LaAlTe3 [I-4m2], (100) slab, film 4.4 angstroms in thickness
functional: DFT (PBEsol)
calculated smallest direct gap: 0.479 eV

KMgSb [P63mc], (10-10) slab, film 4.2 angstroms in thickness
functional: DFT (r2SCAN)
calculated smallest direct gap: 1.874 eV